First-principles data

Measurements on YSBr (Pmmn) find a density of 3.79 g/cm³ (FeOCl type, X-ray density). According to r2SCAN+rVV10, YSBr (space group Pmmn) has a volumetric mass density of 3.82 g/cm³, an E_compound − E_competing phases of -9 meV per atom and a cohesive energy Ec of 5.27 eV/atom. At the r2SCAN+rVV10 level, La3Sb2S (space group Fddd) shows a volumetric mass density of 6.08 g/cm³, an E_compound − E_competing phases of 32 meV per atom, a cohesive energy Ec of 5.36 eV/atom and a DOS(EF) of 0.34 per eV per atom. At the r²SCAN level, NaLa2Rh3PdGe3 (space group P-4m2) shows a volumetric mass density of 8.10 g/cm³, an E_compound − E_competing phases of 126 meV per atom, a cohesive energy Ec of 4.84 eV/atom and a DOS(EF) of 0.59 per eV per atom. According to r2SCAN+rVV10, ErHg2Pb (space group P4/mmm) has a volumetric mass density of 13.44 g/cm³, an E_compound − E_competing phases of -3 meV per atom and a DOS(EF) of 0.38 per eV per atom.